{"compound": "Ti2NbAl3", "space_group": "Cmmm", "method": "HSE", "average volume per atom [Å3/atom]": 16.1}